Computed values

When a shorted MFM stack of RhAl(110)/o-ZrO2(001) (Pca21)/RhAl(110) (monodomain film of 8 cation layers, abrupt interfaces, RhAl in the CsCl structure strained to match it, cubic fluorite as the nonpolar reference, layer 1 at the tail of the polarization vector) is calculated with r²SCAN+rVV10 (remark: not checked against measurements), the mean cation Bader charge in cation plane 7 is 2.68 e and the mean cation Bader charge in cation plane 8 is 2.43 e.

When a polar Pca2_1 HfO2(001) slab between the (110) faces of two vanadium electrodes shorted together (8 cation planes thick, bcc V strained to fit the film, abrupt single-domain model, polarization counted from cubic fluorite, planes counted from the interface that the polarization points away from) is calculated with r²SCAN+rVV10 (remark: not checked against measurements), the mean cation Bader charge in cation plane 7 is 2.64 e and the mean cation Bader charge in cation plane 8 is 2.04 e.